YAl (Cmcm): calculated and measured properties

### Density
| source | value | notes |
|---|---|---|
| r2SCAN meta-GGA | 3.76 g/cm³ | calculated |
| revTPSS | 3.96 g/cm³ | calculated |
| GGA-PBEsol | 4.037 g/cm³ | calculated |
| GGA-PBE | 3.88 g/cm³ | calculated |
| r2SCAN+rVV10 | 3.91 g/cm³ | calculated |
| lab | 3.921 g/cm³ | X-ray density |